Calculated properties

We ran MS-PBEl on trigonal C1 N2 Nb6 (No. 162) and found that its density of states N(E) averaged over approximately EF ± 0.2 eV is 0.354 states/eV per atom.

When LaAl2Si2 (P-3m1) (+1% biaxial strain in the (0001) plane) is calculated with PBEsol+SOC, the calculated bandgap energy is 0.00 eV.

When rhombohedral N2 Na1 Ta1 (No. 166) is calculated with SevenNet-0 (machine-learned potential), the heat of formation is -0.95 eV per atom.

When orthorhombic Al1 Fe2 Zr2 (No. 71) ([100] axis strained uniaxially by -3%) is calculated with EAM (force field), the energy relative to the unstrained structure is 3.561 meV atom⁻¹ and the stress along the uniaxial loading direction (positive for tension) is -2.184 GPa.

When Ni2SnSb (P-6m2) (+2.4% biaxial strain in the (0001) plane, other dimensions held) is calculated with HSE06, the density of states N(E) averaged over approximately EF ± 0.2 eV is 0.388 states/eV per atom and the mean carrier speed at the Fermi energy is 8.442 10⁵ m/s.

We ran PBEsol on In4N2PAs (Pm) (+2.25% shear strain between [010] and [001]) and found that its lowest ω_opt(Γ) (< 0 if imaginary) is 37.31 cm^-1.

When cubic Al1 Co1 Nb1 Ni1 (No. 216) (at a pressure of 6 GPa) is calculated with r2SCAN (remark: without LO-TO splitting), the highest-frequency Γ mode without LO–TO splitting is 326 cm^-1.

We ran MACE-MPA-0 (machine-learned potential) on orthorhombic Ge2 Mo1 Si4 Ti2 (No. 21) and found that its VRH shear modulus G is 119.2 GPa, its Hill Young's modulus EH is 289.9 GPa, its Poisson's ratio νH in the Hill approximation is 0.217, its polycrystalline P-wave velocity is 7.591 km s⁻¹, its transverse sound velocity vt of the polycrystalline aggregate is 4.565 km s⁻¹ and its θD from the mean sound velocity is 616.5 K.

When tetragonal Lu1 Sn1 Ti1 (No. 129) is calculated with MACE-MPA-0 (machine-learned potential), the elastic stiffness c44 is 28.39 GPa, the Poisson's ratio νH in the Hill approximation is 0.285, the polycrystalline P-wave velocity is 3.869 km s⁻¹, the transverse sound velocity vt of the polycrystalline aggregate is 2.122 km s⁻¹ and the θD from the mean sound velocity is 248.8 K.

When orthorhombic I1 Sb1 Zn1 (No. 63) is calculated with r2SCAN+D3(BJ), the cell volume per atom is 33.8 Å³ per atom.

When orthorhombic Fe1 Mn1 Ni4 (No. 47) is calculated with PBEsol (remark: doubtful: it relaxed to a cell whose proportions differ from the given one's by over 8%), the density of states N(E) averaged over approximately EF ± 0.4 eV is 1.334 states/eV per atom, the spin polarization around the Fermi energy is 10.33 %, the ω_max(Γ) of the simulation cell is 308.6 cm^-1 and the maximum spin magnetic moment on a single atom is 2.641 μB.

We ran SCAN+rVV10 on monoclinic F1 H1 K1 (No. 12) and found that its cell volume per atom is 16.7 Å³ per atom.